The reaction Cu(hfac)2 → Cu(hfac)* + hfac* (Cu(hfac)2 = bis(hexafluoroacetylacetonato)copper) at a full inhibitor layer of aniline (bound by aniline → C6H6N* + ½ H2; 1.9 per nm²) on Ru (0001), bare (1.57 nm² surface unit cell) was studied in r2SCAN+rVV10 (remark: not checked against measurements; from a constrained structure, not a true saddle), where its ΔE_TS (vs. separated reactants) equals -2.52 eV and its shift of the transition-state energy by the inhibitor, inhibited less uninhibited surface, each at its best site equals 2.00 eV.
Bis(ethylcyclopentadienyl)ruthenium adsorbed on a full inhibitor layer of octylphosphonic acid (bound by OctPO3H2 + OH* → PC8H18O3* + H2O; 4.1 per nm²), less one molecule per cell, on a-SiO2 with a surface OH coverage of 4.1 per nm² (10 Pa gas pressure, 1.45 nm² cell) was studied in transition-state theory on rev-vdW-DF2//r2SCAN+rVV10 (remark: not checked against measurements; one patch of a glass that a learned potential made; the reference layer relaxed to a lower form; the slab has a lower form; with estimated vibrations), where its log10 of the equilibrium fractional coverage by the intact molecule at 250 °C, ignoring reactions equals -8.5.
Within transition-state theory on optB88-vdW//r2SCAN+rVV10, the reaction O-H* + Ru(EtCp)2 → O-Ru(EtCp)* + EtCpH (Ru(EtCp)2 = bis(ethylcyclopentadienyl)ruthenium) at a full inhibitor layer of acetylacetone (enol) (bound by Hacac + OH* → C5H7O2* + H2O; 2.5 per nm²), less one molecule per cell, on disordered RuO2 layer on Ru(0001), with 3.8 OH per nm² (a model of ruthenium's native oxide) (10 Pa gas pressure, 1.57 nm² cell) (remark: not checked against measurements; from a constrained structure, not a true saddle; its electronic state is in doubt; one patch of a glass that a learned potential made; with estimated vibrations) is found to have an Arrhenius activation energy for reaction from the adsorbed state (250 °C) of 2.17 eV, a decadic logarithm of the rate coefficient in s⁻¹ for reaction out of the adsorbed state at 250 °C of -8.3, a log10(k_rev/s⁻¹) at 250 °C of 6.4 and a log10 of the reactive sticking coefficient at 250 °C of -12.8.
A full inhibitor layer of acetone (bound by acetone → C3H5O* + ½ H2) on bare TiN(100) (1.78 nm² cell, 3.4 molecules per nm²) was studied in r2SCAN+rVV10, where its diameter of the largest gap after removing the most weakly bound molecule equals 4.0 Å, its covered area fraction (van der Waals spheres) equals 0.78, its largest opening diameter equals 1.4 Å and its mean vertical distance from the surface to the molecules' topmost atoms equals 4.1 Å.
The reaction Hf(OiPr)4 → C12H27HfO4* + H* (by C-H scission; Hf(OiPr)4 = tetraisopropoxohafnium) at a full inhibitor layer of aniline (bound by aniline → C6H6N* + ½ H2; 5.4 per nm²) on bare Cu(111) (1.48 nm² cell, gas at 10 Pa) was studied in transition-state theory on r2SCAN+rVV10 (remark: not checked against measurements; a higher saddle may lie on the way; a surface atom is drawn up, over an unknown barrier; an unconfirmed saddle; the inhibitors move aside, over an unknown barrier; with estimated vibrations), where its log10 of the pre-exponential factor for the reaction from the adsorbed state in s⁻¹ at 250 °C equals 12.5, its decadic logarithm of the rate coefficient in s⁻¹ for reaction out of the adsorbed state at 250 °C equals -11.9, its log10(k_rev/s⁻¹) at 250 °C equals 8.7 and its log10 of the reactive sticking coefficient at 250 °C equals -25.1.
Within optB88-vdW//r2SCAN+rVV10, the reaction WF6 → WF5* + F* at a full inhibitor layer of aniline (bound by aniline → C6H6N* + ½ H2; 2.7 per nm²), less one molecule per cell, on W (110), bare (1.48 nm² surface unit cell) (remark: not checked against measurements) is found to have a ΔE_TS (vs. separated reactants) of -2.91 eV, an E_a from the adsorbed state of 0.13 eV, a shift of the transition-state energy by the inhibitor, inhibited less uninhibited surface, each at its best site of -1.26 eV and a final-state energy with products adsorbed, relative to reactants at infinite separation of -3.04 eV.
H2 adsorbed on amorphous Al2O3 with 7.2 OH per nm² after the reaction O-H* + Ru(EtCp)(dmpd) → O-Ru(EtCp)* + Hdmpd (10 Pa gas pressure, 1.11 nm² cell) was studied in transition-state theory on HSE06-D3(BJ)//r2SCAN+rVV10 (remark: not checked against measurements; a bond of the adsorbed molecule is much longer than in the gas; one patch of a glass that a learned potential made; the slab has a lower form), where its log10 of the equilibrium fractional coverage by the intact molecule at 250 °C, ignoring reactions equals -9.6.
The reaction Si-H* + Hf(NEtMe)4 → Si-Hf(NEtMe)3* + HNEtMe (Hf(NEtMe)4 = tetrakis(ethylmethylamido)hafnium) on Si(100)-(2×1):NH2,H (one pair per dimer, NH2 confined to one side of the dimer row) (1.18 nm² surface unit cell) was studied in rev-vdW-DF2//r2SCAN+rVV10 (remark: not checked against measurements), where its final-state energy with products adsorbed, relative to reactants at infinite separation equals -0.17 eV, its ΔE_r for non-interacting reactants going to non-interacting products equals 0.09 eV, its net reaction energy with reactants and products at infinite separation and the surface annealed equals -0.35 eV and its reaction energy for desorption of the gaseous product equals 0.26 eV.
The reaction Ru(EtCp)2 → C14H17Ru* + H* (by C-H scission; Ru(EtCp)2 = bis(ethylcyclopentadienyl)ruthenium) at a full inhibitor layer of bis(dimethylamino)dimethylsilane (bound by SiMe2(NMe2)2 + H* → SiC4H12N* + C2H7N; 2.0 per nm²) on a-MoO3 surface (4.1 OH nm⁻²) representing the native oxide of molybdenum (10 Pa gas pressure, 1.46 nm² cell) was studied in transition-state theory on rev-vdW-DF2//r2SCAN+rVV10 (remark: not checked against measurements; a structure isn't fully relaxed; from a constrained structure, not a true saddle; one patch of a glass that a learned potential made; with estimated vibrations), where its Arrhenius activation energy for reaction from the adsorbed state (250 °C) equals 1.79 eV, its decadic logarithm of the rate coefficient in s⁻¹ for reaction out of the adsorbed state at 250 °C equals -3.7 and its log10 of the forward rate per site in s⁻¹ at 250 °C, ignoring the reverse reaction equals -12.3.
Within transition-state theory on ωB97M-V//r2SCAN+rVV10, the reaction NH2* + HexSH → C6H13S* + NH3 (HexSH = hexanethiol) on amorphous Si3N4 with 4.3 NH2 and 4.3 NH per nm² (1.16 nm² cell, gas at 10 Pa) (remark: not checked against measurements; its edge-sharing tetrahedra may be unusually reactive; one patch of a glass that a learned potential made; the slab has a lower form) is found to have an Arrhenius desorption energy E_des of the gaseous product, T = 250 °C of 0.43 eV and a base-10 logarithm of the product desorption rate constant in s⁻¹ at 250 °C of 10.7.
Within rev-vdW-DF2//r2SCAN+rVV10, the reaction Ge-H* + MoOCl4 → Ge-Cl* + MoHOCl3 on Si0.5Ge0.5(100)-(2×1):H (1 H per dimer atom) (1.22 nm² surface unit cell) (remark: not checked against measurements; one random arrangement of the alloy) is found to have a final-state energy with products adsorbed, relative to reactants at infinite separation of -0.43 eV, a ΔE_r for non-interacting reactants going to non-interacting products of -0.08 eV and a reaction energy for desorption of the gaseous product of 0.35 eV.
The reaction Ru(dmbd)(CO)3 → Ru(dmbd)(CO)2* + CO* (Ru(dmbd)(CO)3 = tricarbonyl(2,3-dimethylbutadiene)ruthenium) on clean TiC(100) (10 Pa gas pressure, 1.21 nm² cell) was studied in transition-state theory on rev-vdW-DF2//r2SCAN+rVV10 (remark: this method missed its lab check on sticking probabilities; the product can fall back, so it assumes a further step that takes 1 s), where its log10 of the net rate per site in s⁻¹ at 150 °C, ignoring competing reactions equals 2.4, its log10 of the net rate per site in s⁻¹ at 250 °C, ignoring competing reactions equals 2.0, its log10 of the net rate per site in s⁻¹ at 350 °C, ignoring competing reactions equals -0.7 and its log10 of the net rate per site in s⁻¹ at 450 °C, ignoring competing reactions equals -2.7.
Within transition-state theory on rev-vdW-DF2//r2SCAN+rVV10, the reaction [C6H6N]* + HfCp(OMe)3 → OMe* + [C6H6N]Hf(C5H5)(OMe)2 (HfCp(OMe)3 = (cyclopentadienyl)trimethoxohafnium) at a full inhibitor layer of aniline (bound by aniline + OH* → C6H6N* + H2O; 4.2 per nm²), less one molecule per cell, on amorphous HfO2 with 6.7 OH per nm² (1.19 nm² cell, gas at 10 Pa) (remark: not checked against measurements; from a constrained structure, not a true saddle; in the adsorbed product the ligand only bridges to the surface; one patch of a glass that a learned potential made; the products lie above the transition state; with estimated vibrations) is found to have a log10 of the net rate per site in s⁻¹ at 150 °C, ignoring competing reactions of -12.7, a log10 of the net rate per site in s⁻¹ at 250 °C, ignoring competing reactions of -12.1 and a log10 of the net rate per site in s⁻¹ at 350 °C, ignoring competing reactions of -11.7.
The reaction Ru(EtCp)2 → C14H17Ru* + H* (by C-H scission, on the surface's metal atoms; Ru(EtCp)2 = bis(ethylcyclopentadienyl)ruthenium) on Mo(110)-(2×1)-O (0.5 ML, threefold hollow sites) (1.12 nm² surface unit cell) was studied in RPBE//r2SCAN+rVV10 (remark: not checked against measurements), where its final-state energy with products adsorbed, relative to reactants at infinite separation equals 1.10 eV.
Within transition-state theory on r2SCAN+rVV10, the reaction Mo(CO)2(NO)* + H2 → MoH(CO)2(NO)* + H* (with that H on an atom that held the fragment) on Cu2O(100) with 5.6 bridging OH per nm² (a model of copper's native oxide), carrying the product of O-H* + Mo(MeCp)(CO)2(NO) → O-Mo(CO)2(NO)* + MeCpH (10 Pa gas pressure, 1.43 nm² cell) (remark: not checked against measurements; the product can fall back, so it assumes a further step that takes 1 s) is found to have a log10 of the net rate per site in s⁻¹ at 150 °C, ignoring competing reactions of -9.0, a log10 of the net rate per site in s⁻¹ at 250 °C, ignoring competing reactions of -7.8, a log10 of the net rate per site in s⁻¹ at 350 °C, ignoring competing reactions of -8.2 and a log10 of the net rate per site in s⁻¹ at 450 °C, ignoring competing reactions of -8.5.
Within r2SCAN+rVV10, the reaction MoO2Cl2 → MoO2Cl* + Cl* at a full inhibitor layer of (dimethylamino)trimethylsilane (bound by SiMe3(NMe2) + H* → SiC3H9* + C2H7N; 2.8 per nm²) on hydroxylated wurtzite ZnO(0001), with 5.6 bridging OH per nm² (1.44 nm² cell) (remark: the polar slab has an unscreened field) is found to have a Mo–O distance between the reacting atoms in the transition state of 1.89 Å, a Cl–Zn distance between the reacting atoms in the transition state of 2.45 Å, a Mo–Cl distance between the reacting atoms in the transition state of 2.96 Å and an O–Zn distance between the reacting atoms in the transition state of 2.56 Å.
Within transition-state theory on r2SCAN+rVV10, H2 adsorbed on a full inhibitor layer of butanethiol (bound by BuSH → C4H9S* + ½ H2; 5.4 per nm²) on Pt (111), bare (10 Pa gas pressure, 1.67 nm² cell) (remark: this method missed its lab check on layers' densities and losses; the reference surface relaxed to a lower form) is found to have a log10 of the equilibrium fractional coverage by the intact molecule at 250 °C, ignoring reactions of -6.2.
The initial uptake of bis(ethylcyclopentadienyl)ruthenium with no inhibitor on bare TiC(100) versus methylated amorphous SiO2 (a model of SiOCH), with 2.8 Si-CH3 and 1.4 OH per nm² (precursor pressure at the surface 10 Pa) was studied in transition-state theory on rev-vdW-DF2//r2SCAN+rVV10 (no better than guessing on published processes) (remark: this method missed its lab check on sticking probabilities; first steps on ideal surfaces, not a film's selectivity; one patch of a glass that a learned potential made; the limits are for a further step that takes 1 s or no time; the slab may have a lower form; this approach missed its lab check on selectivity; uptake on SiOCH may be too high), where its lower bound of log10 of the TiC(100)-to-SiOCH uptake-rate ratio at 150 °C equals 5.3, its lower bound of log10 of the TiC(100)-to-SiOCH uptake-rate ratio at 250 °C equals 5.6, its lower bound of log10 of the TiC(100)-to-SiOCH uptake-rate ratio at 350 °C equals 4.0, its upper bound on log10(r_TiC(100)/r_SiOCH) at 150 °C equals 15.4, its upper bound on log10(r_TiC(100)/r_SiOCH) at 250 °C equals 11.4 and its upper bound on log10(r_TiC(100)/r_SiOCH) at 350 °C equals 8.9.
The reaction O-H* + Ru(PhEt)(Et-chd) → O-Ru(PhEt)(Et-chd·H)* (Ru(PhEt)(Et-chd) = (1-ethyl-1,4-cyclohexadiene)(ethylbenzene)ruthenium) on 4H-SiC(0001), with one OH on each top Si atom (0.98 nm² cell) was studied in rev-vdW-DF2//r2SCAN+rVV10 (remark: r2SCAN+rVV10 missed its lab check on barriers; a lower path may exist; crowded by its periodic images; on the hexagonally stacked one of this polytype's two terraces), where its E_a from the adsorbed state equals 2.02 eV and its ΔE_TS (vs. separated reactants) equals 1.24 eV.
The reaction Ru(tmm)(CO)3 → Ru(tmm)(CO)2* + CO* (Ru(tmm)(CO)3 = tricarbonyl(trimethylenemethane)ruthenium) at a full inhibitor layer of butanethiol (bound by BuSH → C4H9S* + H*; 4.4 per nm²) on bare NiSi(010), in the setting Pnma, whose b is the shortest axis (1.13 nm² cell) was studied in r2SCAN+rVV10 (remark: the slab has a lower form), where its Ru–C distance between the reacting atoms in the transition state equals 3.16 Å and its C–Ni distance between the reacting atoms in the transition state equals 4.98 Å.
The reaction O-H* + HfCp(NMe2)3 → O-Hf(NMe2)3* + CpH (HfCp(NMe2)3 = (cyclopentadienyl)tris(dimethylamido)hafnium) on a-InGaZnO4 with a surface OH coverage of 6.9 per nm² (1.16 nm² surface unit cell) was studied in r2SCAN+rVV10 (remark: one patch of a glass that a learned potential made; the slab has a lower form), where its final-state (FS) bond length of the new Hf–O bond equals 2.04 Å.